Relaxed structures from a DFT study of these cases:
- a 2-atom Pd cluster on α-cristobalite SiO2(101) with 4.9 F per nm²
- a single Pd adatom on α-cristobalite SiO2(101) with 4.9 F per nm²
- a 3-atom Pd cluster on α-cristobalite SiO2(101) with 4.9 F per nm²
- a 4-atom Pd cluster on α-cristobalite SiO2(101) with 4.9 F per nm²
- a 5-atom Pd cluster on α-cristobalite SiO2(101) with 4.9 F per nm²
- a 6-atom Pd cluster on α-cristobalite SiO2(101) with 4.9 F per nm²

They can include metastable forms and reference structures, such as a clean host or a free molecule. Learned potentials proposed many of the starting structures, and made any amorphous part.

A slab (F8H8O56Pd5Si32, net moment 2 μB), relaxed in r2SCAN+rVV10 with the first 40 atoms held:
109
Lattice="12.8567 0 0 -2.0524 12.6918 0 0 0 26.7" pbc="T T F"
H 7.08 2.814 2
H 3.353 5.987 2
H -0.375 9.16 2
H 8.755 12.333 2
H 1.73 0.184 2.474
H 10.859 3.357 2.474
H 7.132 6.53 2.474
H 3.405 9.703 2.474
O 5.86 1.102 3.332
O 2.133 4.275 3.332
O 11.262 7.448 3.332
O 7.535 10.621 3.332
Si 6.589 2.542 3.355
Si 2.862 5.715 3.355
Si -0.866 8.888 3.355
Si 8.264 12.061 3.355
Si 2.254 0.294 3.843
O 9.267 0.518 3.774
Si 11.383 3.467 3.843
O 5.539 3.691 3.774
Si 7.656 6.64 3.843
O 1.812 6.864 3.774
Si 3.929 9.813 3.843
O 10.941 10.037 3.774
O 0 2.816 3.898
O 9.129 5.989 3.898
O 5.402 9.162 3.898
O 1.675 12.335 3.898
Si 5.232 0.017 4.345
O 2.383 1.84 4.29
Si 1.505 3.19 4.345
O 11.512 5.013 4.29
Si 10.634 6.363 4.345
O 7.785 8.186 4.29
Si 6.907 9.536 4.345
O 4.058 11.359 4.29
O 7.806 2.578 4.414
O 4.078 5.75 4.414
O 0.351 8.923 4.414
O 9.48 12.096 4.414
Si 9.103 1.718 4.846
Si 5.375 4.891 4.848
Si 1.649 8.064 4.847
Si 10.778 11.237 4.846
O 10.409 2.671 4.867
O 6.68 5.845 4.868
O 2.953 9.02 4.867
O -0.774 12.194 4.867
O 5.266 0.648 5.833
O 1.528 3.826 5.829
O 10.678 7.017 5.823
O 6.951 10.164 5.831
O 8.902 1.123 6.335
O 5.162 4.308 6.341
O 1.45 7.47 6.333
O 10.577 10.645 6.333
Si 4.729 0.381 7.331
Si 1.004 3.566 7.331
O 9.415 5.265 7.26
Si 10.121 6.716 7.307
O 5.627 8.48 7.327
Si 6.391 9.904 7.321
O 1.915 11.649 7.34
O 0.295 2.115 7.37
O 3.698 1.553 7.743
O -0.049 4.711 7.748
O 9.059 7.856 7.73
O 5.365 11.084 7.706
Si 9.54 1.286 7.811
O 7.288 3.834 7.825
Si 5.815 4.481 7.812
Si 2.062 7.632 7.822
Si -1.663 10.788 7.822
O 11.012 0.635 7.867
O 3.53 6.966 7.894
O -0.19 10.132 7.88
O 9.671 2.84 8.226
O 5.938 6.03 8.236
O 2.217 9.188 8.227
O -1.515 12.339 8.249
Si 12.515 0.99 8.329
Si 8.791 4.188 8.292
Si 5.033 7.358 8.316
Si 1.313 10.515 8.313
O 5.949 0.418 8.384
O 2.25 3.645 8.355
O 11.33 6.768 8.376
O 7.606 9.927 8.382
O 8.581 0.476 8.84
Si 3.514 2.757 8.797
Si -0.224 5.924 8.802
O 1.076 6.871 8.841
Si 8.905 9.066 8.791
O 10.214 10.003 8.829
Si 5.188 12.253 8.812
O 4.84 3.694 8.855
F 8.873 4.855 9.712
F 12.522 1.528 9.805
F 5.066 7.913 9.786
F 1.338 11.064 9.786
F 3.244 2.188 10.231
F -0.436 5.342 10.241
F 8.696 8.482 10.23
F 4.976 11.572 10.205
Pd 6.183 3.127 10.691
Pd 8.389 1.774 10.83
Pd 6.32 1.293 12.579
Pd 7.801 3.347 12.724
Pd 8.768 1.031 13.322

A slab (F8H8O56Pd5Si32, net moment 2 μB), relaxed in r2SCAN+rVV10 with the first 40 atoms held:
109
Lattice="12.8567 0 0 -2.0524 12.6918 0 0 0 26.7" pbc="T T F"
H 7.08 2.814 2
H 3.353 5.987 2
H -0.375 9.16 2
H 8.755 12.333 2
H 1.73 0.184 2.474
H 10.859 3.357 2.474
H 7.132 6.53 2.474
H 3.405 9.703 2.474
O 5.86 1.102 3.332
O 2.133 4.275 3.332
O 11.262 7.448 3.332
O 7.535 10.621 3.332
Si 6.589 2.542 3.355
Si 2.862 5.715 3.355
Si -0.866 8.888 3.355
Si 8.264 12.061 3.355
Si 2.254 0.294 3.843
O 9.267 0.518 3.774
Si 11.383 3.467 3.843
O 5.539 3.691 3.774
Si 7.656 6.64 3.843
O 1.812 6.864 3.774
Si 3.929 9.813 3.843
O 10.941 10.037 3.774
O 0 2.816 3.898
O 9.129 5.989 3.898
O 5.402 9.162 3.898
O 1.675 12.335 3.898
Si 5.232 0.017 4.345
O 2.383 1.84 4.29
Si 1.505 3.19 4.345
O 11.512 5.013 4.29
Si 10.634 6.363 4.345
O 7.785 8.186 4.29
Si 6.907 9.536 4.345
O 4.058 11.359 4.29
O 7.806 2.578 4.414
O 4.078 5.75 4.414
O 0.351 8.923 4.414
O 9.48 12.096 4.414
Si 9.103 1.719 4.846
Si 5.376 4.891 4.845
Si 1.648 8.065 4.844
Si 10.778 11.238 4.847
O 10.407 2.674 4.865
O 6.68 5.848 4.866
O 2.955 9.016 4.867
O -0.775 12.192 4.865
O 5.27 0.661 5.826
O 1.545 3.818 5.831
O 10.667 6.992 5.834
O 6.932 10.171 5.829
O 8.903 1.126 6.332
O 5.176 4.3 6.331
O 1.444 7.473 6.333
O 10.575 10.652 6.338
Si 4.708 0.365 7.31
O 0.208 2.149 7.329
Si 0.985 3.566 7.322
O 9.364 5.305 7.34
Si 10.125 6.729 7.329
O 5.679 8.459 7.349
Si 6.395 9.907 7.325
O 1.938 11.611 7.269
O 3.654 1.514 7.727
O -0.03 4.755 7.709
O 9.095 7.905 7.732
O 5.343 11.055 7.738
Si 9.508 1.286 7.823
Si 5.787 4.443 7.822
Si 2.084 7.635 7.806
Si -1.648 10.832 7.817
O 10.977 0.622 7.899
O 7.261 3.79 7.886
O 3.552 6.974 7.862
O -0.178 10.177 7.86
O 9.663 2.843 8.229
O 5.935 5.995 8.247
O 2.222 9.186 8.228
O -1.519 12.387 8.219
Si 12.481 1.018 8.315
Si 8.764 4.172 8.315
Si 5.054 7.337 8.318
Si 1.331 10.529 8.307
O 5.916 0.412 8.379
O 2.199 3.58 8.384
O 11.342 6.765 8.385
O 7.627 9.974 8.364
O 8.519 0.523 8.836
Si 3.499 2.72 8.791
O 4.804 3.66 8.827
Si -0.22 5.918 8.818
O 1.125 6.834 8.845
Si 8.905 9.099 8.798
O 10.212 10.058 8.842
Si 5.17 12.263 8.798
F 1.446 11.19 9.727
F 12.519 1.569 9.785
F 8.793 4.721 9.788
F 5.059 7.886 9.789
F 3.293 2.134 10.228
F -0.422 5.22 10.207
F 8.645 8.51 10.222
F 4.966 11.675 10.235
Pd 0.65 8.179 10.697
Pd -1.32 9.893 10.806
Pd 11.547 7.622 12.363
Pd 0.191 9.614 12.814
Pd 10.498 9.834 13.202

A slab (F8H8O56Pd5Si32, net moment 2 μB), relaxed in r2SCAN+rVV10 with the first 40 atoms held:
109
Lattice="12.8567 0 0 -2.0524 12.6918 0 0 0 26.7" pbc="T T F"
H 7.08 2.814 2
H 3.353 5.987 2
H -0.375 9.16 2
H 8.755 12.333 2
H 1.73 0.184 2.474
H 10.859 3.357 2.474
H 7.132 6.53 2.474
H 3.405 9.703 2.474
O 5.86 1.102 3.332
O 2.133 4.275 3.332
O 11.262 7.448 3.332
O 7.535 10.621 3.332
Si 6.589 2.542 3.355
Si 2.862 5.715 3.355
Si -0.866 8.888 3.355
Si 8.264 12.061 3.355
Si 2.254 0.294 3.843
O 9.267 0.518 3.774
Si 11.383 3.467 3.843
O 5.539 3.691 3.774
Si 7.656 6.64 3.843
O 1.812 6.864 3.774
Si 3.929 9.813 3.843
O 10.941 10.037 3.774
O 0 2.816 3.898
O 9.129 5.989 3.898
O 5.402 9.162 3.898
O 1.675 12.335 3.898
Si 5.232 0.017 4.345
O 2.383 1.84 4.29
Si 1.505 3.19 4.345
O 11.512 5.013 4.29
Si 10.634 6.363 4.345
O 7.785 8.186 4.29
Si 6.907 9.536 4.345
O 4.058 11.359 4.29
O 7.806 2.578 4.414
O 4.078 5.75 4.414
O 0.351 8.923 4.414
O 9.48 12.096 4.414
Si 5.376 4.892 4.846
Si 1.649 8.064 4.845
Si 10.778 11.238 4.846
Si 9.104 1.718 4.852
O 10.407 2.674 4.867
O 6.68 5.847 4.866
O 2.953 9.02 4.867
O -0.772 12.189 4.867
O 5.251 0.656 5.827
O 1.551 3.852 5.818
O 10.667 6.984 5.835
O 6.937 10.166 5.833
O 8.913 1.136 6.349
O 5.172 4.298 6.332
O 1.443 7.473 6.331
O 10.575 10.645 6.336
O 0.249 2.096 7.207
Si 4.71 0.39 7.321
Si 0.97 3.541 7.291
O 9.327 5.316 7.342
Si 10.105 6.733 7.326
O 5.635 8.471 7.336
Si 6.388 9.9 7.325
O 1.953 11.628 7.349
O 3.654 1.532 7.736
O -0.088 4.685 7.713
O 9.091 7.926 7.71
O 5.348 11.069 7.724
Si 9.531 1.31 7.838
Si 5.769 4.457 7.827
Si 2.053 7.613 7.822
Si -1.645 10.819 7.811
O 11.007 0.674 7.904
O 7.236 3.791 7.911
O 3.527 6.96 7.883
O -0.18 10.154 7.876
O 5.927 6.013 8.234
O -1.497 12.377 8.203
Si 12.529 1.03 8.281
O 9.644 2.864 8.251
Si 8.738 4.189 8.332
Si 5.03 7.344 8.314
O 2.2 9.165 8.25
Si 1.326 10.51 8.324
O 5.949 0.467 8.353
O 2.165 3.575 8.375
O 11.32 6.749 8.388
O 7.606 9.945 8.381
O 8.539 0.512 8.848
Si 3.476 2.741 8.795
O 4.77 3.696 8.833
Si -0.236 5.886 8.786
O 1.07 6.825 8.824
Si 8.904 9.097 8.809
O 10.246 10.017 8.844
Si 5.164 12.27 8.782
F -0.138 1.761 9.668
F 8.77 4.751 9.798
F 5.055 7.9 9.784
F 1.346 11.065 9.793
F 3.27 2.155 10.233
F -0.439 5.289 10.219
F 8.709 8.427 10.211
F 4.889 11.685 10.21
Pd 9.8 11.297 10.741
Pd 7.556 12.578 10.938
Pd 11.919 0.872 12.051
Pd 9.613 1.302 13.146
Pd 8.583 11.642 13.061

A slab (F8H8O56Pd5Si32, net moment 2 μB), relaxed in PBEsol with the first 40 atoms held:
109
Lattice="12.8567 0 0 -2.0524 12.6918 0 0 0 26.7" pbc="T T F"
H 7.08 2.814 2
H 3.353 5.987 2
H -0.375 9.16 2
H 8.755 12.333 2
H 1.73 0.184 2.474
H 10.859 3.357 2.474
H 7.132 6.53 2.474
H 3.405 9.703 2.474
O 5.86 1.102 3.332
O 2.133 4.275 3.332
O 11.262 7.448 3.332
O 7.535 10.621 3.332
Si 6.589 2.542 3.355
Si 2.862 5.715 3.355
Si -0.866 8.888 3.355
Si 8.264 12.061 3.355
Si 2.254 0.294 3.843
O 9.267 0.518 3.774
Si 11.383 3.467 3.843
O 5.539 3.691 3.774
Si 7.656 6.64 3.843
O 1.812 6.864 3.774
Si 3.929 9.813 3.843
O 10.941 10.037 3.774
O 0 2.816 3.898
O 9.129 5.989 3.898
O 5.402 9.162 3.898
O 1.675 12.335 3.898
Si 5.232 0.017 4.345
O 2.383 1.84 4.29
Si 1.505 3.19 4.345
O 11.512 5.013 4.29
Si 10.634 6.363 4.345
O 7.785 8.186 4.29
Si 6.907 9.536 4.345
O 4.058 11.359 4.29
O 7.806 2.578 4.414
O 4.078 5.75 4.414
O 0.351 8.923 4.414
O 9.48 12.096 4.414
Si 9.106 1.718 4.858
O 10.414 2.675 4.882
Si 5.379 4.891 4.858
O 6.686 5.849 4.882
Si 1.651 8.064 4.857
O 2.961 9.018 4.883
Si 10.78 11.237 4.862
O -0.769 12.193 4.882
O 5.271 0.656 5.838
O 1.546 3.811 5.843
O 10.669 6.984 5.846
O 6.929 10.17 5.839
O 8.903 1.131 6.354
O 5.174 4.305 6.354
O 1.446 7.478 6.359
O 10.575 10.663 6.369
Si 4.713 0.37 7.334
Si 0.99 3.584 7.348
Si 6.405 9.916 7.348
O 1.937 11.614 7.312
O 0.198 2.169 7.382
O 9.354 5.313 7.387
Si 10.131 6.734 7.353
O 5.695 8.461 7.396
O 3.654 1.525 7.747
O -0.013 4.794 7.722
O 9.106 7.928 7.744
Si 2.099 7.646 7.834
O 5.343 11.065 7.76
O 10.98 0.613 7.931
Si 9.513 1.294 7.852
O 7.263 3.772 7.914
Si 5.792 4.447 7.85
O 3.565 6.968 7.887
O -0.171 10.172 7.89
Si -1.64 10.847 7.855
O 9.682 2.851 8.272
O 5.959 5.998 8.292
O 2.251 9.198 8.265
O -1.499 12.404 8.265
O 5.922 0.433 8.412
Si 12.479 1.029 8.37
O 2.208 3.605 8.415
Si 8.762 4.174 8.366
O 11.345 6.78 8.421
Si 5.064 7.338 8.369
O 7.646 10.01 8.384
Si 1.335 10.532 8.364
Si 3.503 2.727 8.825
Si 8.91 9.109 8.83
Si 5.175 12.271 8.833
O 8.527 0.535 8.882
O 4.815 3.669 8.874
Si -0.215 5.931 8.873
O 1.15 6.84 8.899
O 10.223 10.076 8.904
F 1.45 11.188 9.794
F 12.501 1.562 9.855
F 8.776 4.707 9.853
F 5.058 7.874 9.853
F -0.424 5.166 10.237
F 3.29 2.141 10.27
F 8.613 8.507 10.251
F 4.967 11.681 10.278
Pd 0.584 8.106 10.671
Pd -1.349 9.83 10.817
Pd 11.53 7.606 12.386
Pd 0.227 9.562 12.781
Pd 10.57 9.826 13.243

A slab (F8H8O56Pd5Si32, net moment 2 μB), relaxed in rev-vdW-DF2 with the first 40 atoms held:
109
Lattice="12.8567 0 0 -2.0524 12.6918 0 0 0 26.7" pbc="T T F"
H 7.08 2.814 2
H 3.353 5.987 2
H -0.375 9.16 2
H 8.755 12.333 2
H 1.73 0.184 2.474
H 10.859 3.357 2.474
H 7.132 6.53 2.474
H 3.405 9.703 2.474
O 5.86 1.102 3.332
O 2.133 4.275 3.332
O 11.262 7.448 3.332
O 7.535 10.621 3.332
Si 6.589 2.542 3.355
Si 2.862 5.715 3.355
Si -0.866 8.888 3.355
Si 8.264 12.061 3.355
Si 2.254 0.294 3.843
O 9.267 0.518 3.774
Si 11.383 3.467 3.843
O 5.539 3.691 3.774
Si 7.656 6.64 3.843
O 1.812 6.864 3.774
Si 3.929 9.813 3.843
O 10.941 10.037 3.774
O 0 2.816 3.898
O 9.129 5.989 3.898
O 5.402 9.162 3.898
O 1.675 12.335 3.898
Si 5.232 0.017 4.345
O 2.383 1.84 4.29
Si 1.505 3.19 4.345
O 11.512 5.013 4.29
Si 10.634 6.363 4.345
O 7.785 8.186 4.29
Si 6.907 9.536 4.345
O 4.058 11.359 4.29
O 7.806 2.578 4.414
O 4.078 5.75 4.414
O 0.351 8.923 4.414
O 9.48 12.096 4.414
Si 9.104 1.715 4.865
O 10.415 2.675 4.892
Si 5.377 4.888 4.865
O 6.688 5.848 4.892
Si 1.649 8.061 4.864
O 2.963 9.017 4.893
Si 10.778 11.233 4.867
O -0.767 12.192 4.892
O 5.272 0.671 5.836
O 1.55 3.823 5.843
O 10.671 6.998 5.845
O 6.93 10.179 5.84
O 8.893 1.114 6.358
O 5.165 4.289 6.358
O 1.433 7.463 6.363
O 10.563 10.64 6.367
Si 4.694 0.373 7.324
O 0.197 2.142 7.348
Si 0.972 3.572 7.338
Si 10.11 6.733 7.344
Si 6.38 9.912 7.341
O 1.927 11.606 7.275
O 9.353 5.295 7.353
O 5.668 8.451 7.364
O 3.621 1.521 7.738
O -0.055 4.772 7.705
O 9.063 7.913 7.734
O 5.308 11.059 7.75
Si 2.08 7.624 7.846
O 10.978 0.585 7.934
Si 9.508 1.272 7.858
O 7.26 3.752 7.92
Si 5.785 4.429 7.858
O 3.547 6.938 7.902
O -0.178 10.136 7.898
Si -1.651 10.815 7.856
O 9.687 2.835 8.27
O 5.957 5.989 8.288
O 2.245 9.182 8.271
Si 1.335 10.525 8.339
O -1.495 12.377 8.262
O 5.895 0.432 8.418
Si 12.484 1.008 8.355
O 2.178 3.602 8.425
Si 8.766 4.163 8.353
O 11.318 6.786 8.427
Si 5.055 7.328 8.357
O 7.61 9.998 8.399
Si 3.476 2.719 8.83
Si 8.882 9.095 8.831
Si 5.147 12.261 8.836
O 8.511 0.517 8.887
O 4.796 3.656 8.879
Si -0.245 5.914 8.853
O 1.108 6.84 8.907
O 10.21 10.045 8.903
F 12.519 1.569 9.836
F 8.795 4.725 9.835
F 5.061 7.892 9.838
F 1.444 11.202 9.766
F -0.459 5.173 10.233
F 3.261 2.114 10.273
F 8.601 8.477 10.254
F 4.934 11.656 10.279
Pd 0.634 8.125 10.827
Pd -1.345 9.864 10.935
Pd 11.518 7.588 12.507
Pd 0.206 9.588 12.95
Pd 10.491 9.824 13.361

A slab (F8H8O56Pd6Si32, net moment 2 μB), relaxed in r2SCAN+rVV10 with the first 40 atoms held:
110
Lattice="12.8567 0 0 -2.0524 12.6918 0 0 0 26.7" pbc="T T F"
H 7.08 2.814 2
H 3.353 5.987 2
H -0.375 9.16 2
H 8.755 12.333 2
H 1.73 0.184 2.474
H 10.859 3.357 2.474
H 7.132 6.53 2.474
H 3.405 9.703 2.474
O 5.86 1.102 3.332
O 2.133 4.275 3.332
O 11.262 7.448 3.332
O 7.535 10.621 3.332
Si 6.589 2.542 3.355
Si 2.862 5.715 3.355
Si -0.866 8.888 3.355
Si 8.264 12.061 3.355
Si 2.254 0.294 3.843
O 9.267 0.518 3.774
Si 11.383 3.467 3.843
O 5.539 3.691 3.774
Si 7.656 6.64 3.843
O 1.812 6.864 3.774
Si 3.929 9.813 3.843
O 10.941 10.037 3.774
O 0 2.816 3.898
O 9.129 5.989 3.898
O 5.402 9.162 3.898
O 1.675 12.335 3.898
Si 5.232 0.017 4.345
O 2.383 1.84 4.29
Si 1.505 3.19 4.345
O 11.512 5.013 4.29
Si 10.634 6.363 4.345
O 7.785 8.186 4.29
Si 6.907 9.536 4.345
O 4.058 11.359 4.29
O 7.806 2.578 4.414
O 4.078 5.75 4.414
O 0.351 8.923 4.414
O 9.48 12.096 4.414
Si 9.103 1.719 4.846
Si 5.376 4.891 4.846
Si 1.649 8.065 4.846
Si 10.779 11.238 4.85
O 10.407 2.674 4.867
O 6.68 5.847 4.867
O 2.955 9.017 4.867
O -0.775 12.193 4.866
O 5.272 0.67 5.823
O 1.538 3.815 5.834
O 10.665 6.99 5.835
O 6.929 10.169 5.831
O 8.898 1.124 6.33
O 5.17 4.299 6.331
O 1.446 7.473 6.334
O 10.587 10.655 6.344
O 1.905 11.618 7.226
Si 4.687 0.368 7.296
O 0.188 2.143 7.325
Si 0.963 3.563 7.32
O 9.339 5.301 7.326
Si 10.104 6.724 7.324
O 5.646 8.456 7.33
Si 6.368 9.901 7.319
O 3.634 1.519 7.711
O -0.056 4.752 7.698
O 9.072 7.903 7.717
O 5.32 11.055 7.725
Si 9.491 1.286 7.827
Si 5.77 4.444 7.826
Si 2.067 7.641 7.817
Si -1.666 10.833 7.837
O 10.958 0.619 7.916
O 7.241 3.785 7.901
O 3.531 6.973 7.897
O -0.195 10.182 7.924
O 9.647 2.842 8.231
O 5.921 5.997 8.246
O 2.216 9.201 8.208
O -1.537 12.388 8.244
Si 12.463 1.021 8.323
Si 8.748 4.173 8.314
Si 5.04 7.34 8.322
Si 1.328 10.542 8.289
O 5.882 0.399 8.381
O 2.172 3.575 8.389
O 11.308 6.755 8.396
O 7.588 9.957 8.374
O 8.489 0.524 8.831
Si 3.478 2.718 8.784
O 4.779 3.664 8.825
Si -0.243 5.913 8.812
O 1.088 6.84 8.831
Si 8.887 9.102 8.777
O 10.184 10.061 8.844
Si 5.144 12.258 8.792
F 1.494 11.263 9.687
F 12.505 1.587 9.788
F 8.79 4.735 9.782
F 5.083 7.904 9.787
F 3.278 2.115 10.217
F -0.437 5.206 10.199
F 8.663 8.508 10.216
F 4.945 11.664 10.227
Pd 0.7 8.138 10.753
Pd 11.14 9.252 11.13
Pd 0.384 10.491 11.924
Pd -1.059 7.266 12.577
Pd 1.041 8.487 13.365
Pd -1.307 9.622 13.731

A slab (F8H8O56Pd6Si32, net moment 2 μB), relaxed in r2SCAN+rVV10 with the first 40 atoms held:
110
Lattice="12.8567 0 0 -2.0524 12.6918 0 0 0 26.7" pbc="T T F"
H 7.08 2.814 2
H 3.353 5.987 2
H -0.375 9.16 2
H 8.755 12.333 2
H 1.73 0.184 2.474
H 10.859 3.357 2.474
H 7.132 6.53 2.474
H 3.405 9.703 2.474
O 5.86 1.102 3.332
O 2.133 4.275 3.332
O 11.262 7.448 3.332
O 7.535 10.621 3.332
Si 6.589 2.542 3.355
Si 2.862 5.715 3.355
Si -0.866 8.888 3.355
Si 8.264 12.061 3.355
Si 2.254 0.294 3.843
O 9.267 0.518 3.774
Si 11.383 3.467 3.843
O 5.539 3.691 3.774
Si 7.656 6.64 3.843
O 1.812 6.864 3.774
Si 3.929 9.813 3.843
O 10.941 10.037 3.774
O 0 2.816 3.898
O 9.129 5.989 3.898
O 5.402 9.162 3.898
O 1.675 12.335 3.898
Si 5.232 0.017 4.345
O 2.383 1.84 4.29
Si 1.505 3.19 4.345
O 11.512 5.013 4.29
Si 10.634 6.363 4.345
O 7.785 8.186 4.29
Si 6.907 9.536 4.345
O 4.058 11.359 4.29
O 7.806 2.578 4.414
O 4.078 5.75 4.414
O 0.351 8.923 4.414
O 9.48 12.096 4.414
Si 9.104 1.719 4.848
Si 5.376 4.892 4.846
Si 1.649 8.064 4.846
Si 10.778 11.238 4.847
O 10.407 2.674 4.867
O 6.68 5.847 4.867
O 2.953 9.02 4.867
O -0.773 12.19 4.867
O 5.255 0.646 5.834
O 1.545 3.842 5.823
O 10.671 6.988 5.833
O 6.943 10.163 5.834
O 8.899 1.135 6.339
O 5.174 4.298 6.332
O 1.445 7.471 6.331
O 10.574 10.649 6.337
O 0.241 2.102 7.241
Si 4.696 0.386 7.324
Si 0.965 3.545 7.3
O 9.31 5.331 7.329
Si 10.095 6.745 7.32
O 5.595 8.484 7.317
Si 6.375 9.899 7.319
O 1.91 11.637 7.339
O 3.656 1.548 7.727
O -0.088 4.697 7.713
O 9.087 7.943 7.695
O 5.355 11.09 7.708
Si 9.521 1.319 7.823
Si 5.768 4.467 7.827
Si 2.042 7.621 7.827
Si -1.665 10.819 7.822
O 10.992 0.666 7.876
O 7.233 3.798 7.921
O 3.512 6.96 7.909
O -0.203 10.147 7.904
O 9.652 2.877 8.223
O 5.924 6.026 8.224
O 2.192 9.176 8.242
O -1.514 12.376 8.221
Si 12.506 1.026 8.298
Si 8.74 4.199 8.321
Si 5.02 7.353 8.31
Si 1.307 10.515 8.325
O 5.913 0.435 8.384
O 2.163 3.584 8.382
O 11.302 6.75 8.391
O 7.569 9.916 8.4
O 8.503 0.562 8.838
Si 3.476 2.751 8.793
O 4.767 3.71 8.836
Si -0.248 5.895 8.786
O 1.051 6.845 8.829
Si 8.887 9.093 8.818
O 10.207 10.037 8.847
Si 5.164 12.276 8.781
F -0.205 1.725 9.702
F 8.792 4.747 9.793
F 5.074 7.918 9.778
F 1.351 11.071 9.794
F 3.277 2.154 10.228
F -0.447 5.294 10.219
F 8.703 8.377 10.2
F 4.934 11.652 10.206
Pd 9.598 11.423 10.676
Pd 9.802 0.662 10.908
Pd 7.173 10.993 11.736
Pd 11.824 0.697 12.451
Pd 9.185 11.046 13.283
Pd 9.464 0.263 13.527

A slab (F8H8O56Pd6Si32, net moment 2 μB), relaxed in r2SCAN+rVV10 with the first 40 atoms held:
110
Lattice="12.8567 0 0 -2.0524 12.6918 0 0 0 26.7" pbc="T T F"
H 7.08 2.814 2
H 3.353 5.987 2
H -0.375 9.16 2
H 8.755 12.333 2
H 1.73 0.184 2.474
H 10.859 3.357 2.474
H 7.132 6.53 2.474
H 3.405 9.703 2.474
O 5.86 1.102 3.332
O 2.133 4.275 3.332
O 11.262 7.448 3.332
O 7.535 10.621 3.332
Si 6.589 2.542 3.355
Si 2.862 5.715 3.355
Si -0.866 8.888 3.355
Si 8.264 12.061 3.355
Si 2.254 0.294 3.843
O 9.267 0.518 3.774
Si 11.383 3.467 3.843
O 5.539 3.691 3.774
Si 7.656 6.64 3.843
O 1.812 6.864 3.774
Si 3.929 9.813 3.843
O 10.941 10.037 3.774
O 0 2.816 3.898
O 9.129 5.989 3.898
O 5.402 9.162 3.898
O 1.675 12.335 3.898
Si 5.232 0.017 4.345
O 2.383 1.84 4.29
Si 1.505 3.19 4.345
O 11.512 5.013 4.29
Si 10.634 6.363 4.345
O 7.785 8.186 4.29
Si 6.907 9.536 4.345
O 4.058 11.359 4.29
O 7.806 2.578 4.414
O 4.078 5.75 4.414
O 0.351 8.923 4.414
O 9.48 12.096 4.414
Si 9.103 1.718 4.85
Si 5.376 4.891 4.846
Si 1.649 8.064 4.846
Si 10.778 11.239 4.846
O 10.408 2.673 4.867
O 6.68 5.847 4.867
O 2.953 9.02 4.867
O -0.772 12.189 4.867
O 5.255 0.649 5.831
O 1.549 3.843 5.822
O 10.675 6.989 5.833
O 6.936 10.166 5.833
O 8.9 1.136 6.343
O 5.173 4.296 6.331
O 1.447 7.471 6.332
O 10.572 10.653 6.338
O 0.292 2.062 7.225
Si 4.727 0.371 7.329
Si 0.988 3.519 7.3
O 9.355 5.284 7.31
Si 10.117 6.708 7.32
O 5.652 8.454 7.332
Si 6.398 9.886 7.328
O 1.973 11.608 7.351
O -0.082 4.647 7.733
O 9.084 7.878 7.72
O 5.358 11.045 7.75
O 11.015 0.658 7.845
Si 9.537 1.297 7.824
O 3.666 1.508 7.752
Si 5.781 4.445 7.823
Si 2.058 7.6 7.823
Si -1.646 10.796 7.816
O 7.251 3.782 7.891
O 3.536 6.954 7.88
O -0.173 10.148 7.857
O 5.934 5.998 8.24
Si 12.522 1.011 8.286
O 9.657 2.847 8.251
Si 8.754 4.175 8.312
Si 5.04 7.332 8.312
O 2.197 9.148 8.266
Si 1.329 10.498 8.323
O -1.517 12.346 8.258
O 5.965 0.446 8.36
O 2.192 3.567 8.373
O 11.331 6.725 8.382
O 7.626 9.925 8.373
O 8.553 0.502 8.84
Si 3.495 2.725 8.802
O 4.795 3.673 8.834
Si -0.227 5.862 8.791
O 1.082 6.797 8.819
Si 8.914 9.068 8.799
O 10.258 9.968 8.835
Si 5.182 12.254 8.801
F -0.208 1.741 9.678
F 8.784 4.757 9.771
F 5.068 7.893 9.781
F 1.331 11.058 9.791
F 3.284 2.151 10.243
F -0.434 5.284 10.231
F 8.687 8.399 10.207
F 4.916 11.685 10.235
Pd 9.873 0.009 10.764
Pd 10.169 11.389 10.859
Pd 8.111 10.328 11.978
Pd 11.888 0.777 12.294
Pd 7.808 12.4 13.404
Pd 10.116 11.159 13.524
